Computed values

According to ωB97M-V/SMD//B3LYP-D4, the aqueous oxidation of the Si-H bond of SiH(SiH3)2-H (a cluster model of silicon) by H2O2 with H3O⁺ (3 further explicit waters, etchant at 1 mol/L, its parts already together, one-step oxidation) (remark: this method missed its lab check; probably too high, as this functional overestimates saddles with a long O-O bond) has an electronic energy of the transition state relative to the separated reactants (Si-O forms, H-O forms, Si-H breaks, O-O breaks and 2 H transfers) of 103.1 kJ/mol.
According to ωB97M-V/SMD//B3LYP-D4, the aqueous-phase oxidation of Si(GeH3)(OH)2-GeH3 (a model cluster for SiGe) with H2SO5 at the Si-Ge bond (3 extra explicit H2O, preassociated etchant at 1 mol/L, concerted oxidation) (remark: this method missed its lab check; a structure keeps a stray imaginary mode) has an electronic energy of the transition state relative to the separated reactants (Si-O forms, Ge-O forms, Si-Ge breaks, O-O breaks and 2 H transfers) of 43.9 kJ/mol.